| compound | space group | functional | result |
|---|---|---|---|
| Ir4B | P21/m | r2SCAN meta-GGA | atomic volume 12.8 Å^3/atom |
| Cd3Pt(OH)6F2 | C2/m | HSE06 hybrid DFT | calculated band gap Eg 3.34 eV |
| SnNbF6 | P-3 | r2SCAN+rVV10 | formation energy -2.96 eV per atom |
| Pd3InAs3 | Pmn21 | r2SCAN+rVV10 | mass density 8.67 g/cm^3; formation energy ΔEcp relative to the most competing phases 46 meV/atom; atomization energy per atom 3.99 eV per atom; electronic density of states at the Fermi level N(EF) 0.25 per eV per atom |